* orthorhombic Al2Sr3Ge2 [Immm]: r2SCAN maximum first-shell Sr–neighbour separation r_max 3.635 Å
* tetragonal RhTi2 [I4/mmm], at 10 GPa: PET-OMat-S (machine-learned potential) mean atomic volume 14.6 Å^3/atom
* tetragonal CdPt2Sc [P4/mmm]: MACE-MPA-0 (machine-learned potential) mean atomic volume 17.6 Å^3/atom
* tetragonal CoFe4Mn4 [I4/mmm]: r2SCAN (remark: doubtful: it includes the strain energy of another functional's geometry) ΔEf 0.23 eV/atom